Calculated properties

Within DFT-r2SCAN, the 24 Zn atoms in amorphous InGaZnO4 (cooled at 3 K/ps) (defect-free, quenched sample 4) (remark: such values missed their lab check; a learned potential made the glass) is found to have a mean absolute ⁶⁷Zn NQCC (C_Q) over all Zn nuclei of 22.1 MHz and an average absolute nuclear quadrupole coupling constant (C_Q) of ⁶⁷Zn for the 22 sites with 4-fold oxygen coordination of 22.6 MHz.